DFT results

tetragonal AgCuZnSnTe4 (I-4) / r2SCAN+rVV10 / formation energy: -0.23 eV per atom
monoclinic YZr5N4 (C2/m) / r²SCAN / formation energy: -1.54 eV per atom
tetragonal Ag4TiTe4 (I-42m) / r2SCAN+rVV10 / formation energy: -0.28 eV per atom
Ba5V3O12Cl (P63/m) / r²SCAN / formation energy: -3.15 eV per atom
rhombohedral Y3Ni7Pd2 (R-3m) / r²SCAN / formation energy: -0.43 eV per atom
tetragonal Sc5GaSi2 (I4/mcm) / r²SCAN / formation energy: -0.71 eV per atom
Fe2RhPt2 (C2/m) / r²SCAN / formation energy: -0.25 eV per atom
triclinic NaCeCl4 (P-1) / r2SCAN+U / formation energy: -2.48 eV per atom